First-principles data

Mo (110), bare, reaction Mo(CO)6 → Mo(CO)5* + CO* at a full inhibitor layer of ethanethiol (bound by EtSH → C2H5S* + ½ H2; 5.9 per nm²), less one molecule per cell,, 1.54 nm² cell, gas at 10 Pa by transition-state theory on optB88-vdW//r²SCAN+rVV10 (remark: not checked against measurements; from a constrained structure, not a true saddle; the inhibitors move aside, over an unknown barrier; the top may be a constrained point on the way into the layer; with estimated vibrations) => lg(k/s⁻¹) for the reaction starting from the adsorbed state, 250 °C -0.4
amorphous Al<sub>2</sub>O<sub>3</sub> with 7.2 OH/nm², reaction O-[C3H9Si]* + GaCl3 → O-GaCl2* + [C3H9Si]Cl at a full inhibitor layer of (dimethylamino)trimethylsilane (bound by SiMe3(NMe2) + H* → SiC3H9* + C2H7N; 2.7 per nm²), less one molecule per cell,, 1.11 nm² cell, gas at 10 Pa by transition-state theory on HSE06-D3(BJ)//r²SCAN+rVV10 (remark: not checked against measurements; one patch of a glass that a learned potential made; the slab has a lower form; with estimated vibrations) => lg(k/s⁻¹) for the reaction starting from the adsorbed state, 250 °C -7.3
amorphous HfO<sub>2</sub> with 6.7 OH/nm², reaction PH3 → PH2* + H*, 1.19 nm² cell, gas at 10 Pa by transition-state theory on ωB97M-V//r²SCAN+rVV10 (remark: r2SCAN+rVV10 missed its lab check on sticking probabilities; a lower path may exist; one patch of a glass that a learned potential made; other bonds change too; with estimated vibrations) => lg(k/s⁻¹) for the reaction starting from the adsorbed state, 250 °C -8.9
clean TiN (100) facet, reaction [C5H4N]* + Mo(NtBu)2(NMe2)2 → NMe2* + [C5H4N]Mo(NtBu)2(NMe2)* (Mo(NtBu)2(NMe2)2 = bis(tert-butylimido)bis(dimethylamido)molybdenum) at a full inhibitor layer of pyridine (bound by pyridine → C5H4N* + ½ H2; 4.5 per nm²), 1.78 nm² cell, gas at 10 Pa by transition-state theory on optB88-vdW//r²SCAN+rVV10 (remark: not checked against measurements; from a constrained structure, not a true saddle; with estimated vibrations) => lg(k/s⁻¹) for the reaction starting from the adsorbed state, 250 °C -42.4
amorphous SiO2 with 4.1 OH per nm², reaction [C2H3O2]* + Mo(NtBu)2(NMe2)2 → NMe2* + [C2H3O2]Mo(NtBu)2(NMe2) (Mo(NtBu)2(NMe2)2 = bis(tert-butylimido)bis(dimethylamido)molybdenum) at a full inhibitor layer of acetic acid (bound by AcOH + OH* → C2H3O2* + H2O; 3.4 per nm²), less one molecule per cell,, 1.45 nm² cell, gas at 10 Pa by transition-state theory on rev-vdW-DF2//r²SCAN+rVV10 (remark: not checked against measurements; an unconfirmed saddle; one patch of a glass that a learned potential made; the slab has a lower form; with estimated vibrations) => lg(k/s⁻¹) for the reaction starting from the adsorbed state, 250 °C 3.4
amorphous TiO<sub>2</sub> with 4.1 OH/nm², reaction MoCl5 → MoCl4* + Cl* at a full inhibitor layer of aniline (bound by aniline + OH* → C6H6N* + H2O; 2.7 per nm²), 1.46 nm² cell, gas at 10 Pa by transition-state theory on HSE06-D3(BJ)//r²SCAN+rVV10 (remark: not checked against measurements; its electronic state is in doubt; one patch of a glass that a learned potential made; with estimated vibrations) => lg(k/s⁻¹) for the reaction starting from the adsorbed state, 400 °C 8.5
W (110), bare, reaction Mo(C6H6)2 → Mo(C6H6)* + C6H6* at a full inhibitor layer of acetic acid (bound by AcOH → C2H3O2* + ½ H2; 7.4 per nm²), less one molecule per cell,, 1.48 nm² cell, gas at 10 Pa by transition-state theory on rev-vdW-DF2//r²SCAN+rVV10 (remark: not checked against measurements; a lower path may exist; a surface atom is drawn up, over an unknown barrier; from a constrained structure, not a true saddle; the inhibitors move aside, over an unknown barrier; with estimated vibrations) => lg(k/s⁻¹) for the reaction starting from the adsorbed state, 250 °C -70.9
Co (0001), bare, reaction H2 → H* + H*, 0.84 nm² cell, gas at 10 Pa by transition-state theory on optB88-vdW//r²SCAN+rVV10 (remark: r2SCAN+rVV10 missed its lab check on barriers) => lg(k/s⁻¹) for the reaction starting from the adsorbed state, 250 °C 12.8, log10(k<sub>rev</sub>/s⁻¹) at 250 °C 7.7, log10 of the reaction probability per impingement at T = 250 °C -0.2
Ru (0001), bare, reaction Hf(NEtMe)4 → Hf(NEtMe)3* + NEtMe* (Hf(NEtMe)4 = tetrakis(ethylmethylamido)hafnium) at a full inhibitor layer of ethanol (bound by EtOH → C2H5O* + ½ H2; 5.7 per nm²), less one molecule per cell,, 1.57 nm² cell, gas at 10 Pa by transition-state theory on rev-vdW-DF2//r²SCAN+rVV10 (remark: not checked against measurements; from a constrained structure, not a true saddle; the inhibitors move aside, over an unknown barrier; with estimated vibrations) => lg(k/s⁻¹) for the reaction starting from the adsorbed state, 250 °C -0.7
model native oxide of Cu: Cu<sub>2</sub>O(100), bridging OH coverage 5.6 per nm², reaction Hf(NMe2)4 → Hf(NMe2)3* + NMe2* (Hf(NMe2)4 = tetrakis(dimethylamido)hafnium) at a full inhibitor layer of bis(dimethylamino)dimethylsilane (bound by SiMe2(NMe2)2 + H* → SiC4H12N* + C2H7N; 1.4 per nm²), less one molecule per cell,, 1.43 nm² cell, gas at 10 Pa by transition-state theory on rev-vdW-DF2//r²SCAN+rVV10 (remark: not checked against measurements; from a constrained structure, not a true saddle; with estimated vibrations) => lg(k/s⁻¹) for the reaction starting from the adsorbed state, 250 °C 6.6
AlN(0001) surface terminated by NH<sub>2</sub> on three quarters of the top Al and by NH<sub>3</sub> on the remaining quarter, reaction N-H* + Mo(C6H6)2 → N-Mo(C6H6)(C6H6·H)*, 1.00 nm² cell, gas at 10 Pa by transition-state theory on rev-vdW-DF2//r²SCAN+rVV10 (remark: this method missed its lab check on sticking probabilities; a lower path may exist; an upper limit; the polar slab has an unscreened field; with estimated vibrations) => lg(k/s⁻¹) for the reaction starting from the adsorbed state, 250 °C -20.9
Cu (111), bare, reaction Hf(NMe2)4 → Hf(NMe2)3* + NMe2* (Hf(NMe2)4 = tetrakis(dimethylamido)hafnium) at a full inhibitor layer of 3-hexyne (bound by hexyne → C6H9* + ½ H2; 2.7 per nm²), 1.48 nm² cell, gas at 10 Pa by transition-state theory on rev-vdW-DF2//r²SCAN+rVV10 (remark: not checked against measurements; an unconfirmed saddle; with estimated vibrations) => lg(k/s⁻¹) for the reaction starting from the adsorbed state, 250 °C -11.7